DFT results

- LaYFe<sub>2</sub>CSi<sub>2</sub> [Cm, #8]: r²SCAN mean separation ⟨d⟩ between yttrium and its 2 closest neighbors 2.575 Å, mean separation ⟨d⟩ between lanthanum and its 2 closest neighbors 2.715 Å
- V<sub>5</sub>Ga<sub>3</sub> [I-4m2, #119]: GGA-PBEsol mean atomic volume 13.4 Å^3/atom
- TiMn<sub>2</sub>Sb (110) [Fm-3m, #225], 6.4 Å film: GGA-PBEsol (remark: doubtful) net spin moment 0.76 Bohr magnetons per atom
- MgCu2SiSe3Te [Cm], (010) surface, 8.2 Å film: HISS calculated band-gap energy 2.95 eV
- α-cristobalite beryllium fluoride [P4<sub>1</sub>2<sub>1</sub>2, #92], Cl<sub>F</sub> center, 1 in 16: evGW0@r²SCAN calculated largest energy gap near the Fermi level 11.06 eV, calculated highest occupied to lowest unoccupied eigenvalue gap 11.06 eV
- ScInO3 [R3], Ge substituting for In (site 1 of 2), 1 in 8: HSE (remark: doubtful: it includes the strain energy of another functional's geometry) substitution energy 2.54 eV
- MgV<sub>2</sub>O<sub>5</sub> [Cmcm, #63]: CHGNet 0.3.0 (machine-learned potential) mean atomic volume 13.3 Å^3/atom
- Pb<sub>3</sub>SrO<sub>4</sub> [Cmmm, #65]: HSE bulk modulus B 96 GPa
- YScIr [Pnma, #62]: vdW-DF3-opt2 (remark: doubtful: it includes the strain energy of another functional's geometry) formation energy -0.82 eV per atom
- USi2 [I41/amd], (100) surface, 7.7 Å film: optB86b-vdW vacuum work function 3.96 eV [measured: USi2 (phase not stated): work function 3 eV (thermionic emission)]
- Ir<sub>2</sub>NiRu<sub>5</sub>Cu<sub>4</sub> [Cm, #8]: HSE electronic density of states near the Fermi level (within about 0.4 eV) 0.684 states/eV per atom, energy relative to the composition-weighted average of IrNi<sub>3</sub>Cu<sub>2</sub> and IrRu<sub>3</sub>Cu<sub>2</sub> in their P-3m1 forms 65.70 meV atom⁻¹
- Ti<sub>4</sub>N<sub>3</sub> [Cmmm, #65]: HISS electronic density of states near the Fermi level (within about 0.4 eV) 0.362 states/eV per atom